Simulation summary

Task: estimate the DFT (PBEsol) result for VRuMo2O10 (P4).
Answer: DOS near EF (about ±0.4 eV) 0.230 states/eV per atom, spin polarization near the Fermi level 43.88 % and maximum site-projected spin moment 0.436 μ_B

Q: What does r2SCAN meta-GGA give for Sc3Se (Pnma)?
A: The DOS near EF (about ±0.4 eV) is 0.930 states/eV per atom.

Task: estimate the mBEEF result for Ag2AlTe3 (Cc).
Answer: DOS near EF (about ±0.4 eV) 0.455 states/eV per atom

Task: estimate the HSE06 hybrid DFT result for a lead-for-indium substitution in CaAuIn (Pnma) (25% Pb).
Answer: DOS near EF (about ±0.4 eV) 0.376 states/eV per atom